Formula  Space group  System  observed  Theory  Result
zircon-type ScVO4  -  -  density = 3600 kg/m³, or 3.6 g/cm³  DFT-r2SCAN  theoretical density 3.78 g/cm3; E_hull (compound itself excluded from the hull) -55 meV atom⁻¹; cohesive energy 6.48 eV/atom
Ti2O3  C2/c  -  -  r²SCAN+U  computed Kane energy E_P of the lowest direct interband transition 0.02 eV; computed absorption onset relative to the band gap 0.10 eV; 589 nm birefringence 0.183; n(589 nm) 2.33
tetragonal CuZn4O5  I-4, tetragonal  temperature: 300  -  Boltzmann equation in PET-MAD, on a structure that the potential relaxed and DFT didn't  proportion of lattice thermal conductivity due to interband phonon tunnelling at 300 K (Boltzmann transport, machine-learned interatomic potential) 5.00 %; MLIP-BTE ratio of four-phonon to total scattering for heat-conducting modes at T = 300 K 16.0 %; MFP below which phonons contribute 50% of κ_lat at 300 K (ML potential, BTE) 24.6 nm; a-axis lattice thermal conductivity at 300 K (BTE, machine-learned potential) 7.32 W/(m K); MLIP-BTE κ_l ∥ b at 300 K 7.32 W/(m K); lattice thermal conductivity along the c axis at 300 K (BTE, MLIP) 6.87 W/(m K)
monoclinic Ge2IrReS2  Pm, monoclinic  -  -  r²SCAN+rVV10  theoretical density 10.05 g/cm3; cohesive energy 5.34 eV/atom